First-principles data

Within LAK on r2SCAN geometries, an O atom (neighbours Ga at 1.88 Å (which has 4 O), Ga at 1.96 Å (3 O), Zn at 2.02 Å (4 O), Zn at 2.20 Å (4 O); 3.05 Å from the defect) at an O vacancy holding one H (charge 0; as H on metal; the missing O was bonded to 2 Ga and 1 Zn; nearest metals Zn at 1.6 Å, Ga at 1.9 Å, Ga at 2.7 Å, Zn at 2.8 Å and Zn at 3.6 Å) in low-density non-crystalline InGaZnO$_4$ (mass density 5.24 g/cm³) (remark: not checked against measurements; a learned potential made the glass; this form is never the stable one in HSE06) is found to have an A$_{iso}$(¹⁷O) of -68.5 MHz, a smallest-magnitude principal value of the ¹⁷O hyperfine tensor of -58.8 MHz, a principal ¹⁷O hyperfine coupling constant of intermediate magnitude of -58.9 MHz and a largest-magnitude ¹⁷O A-tensor principal component of -87.9 MHz.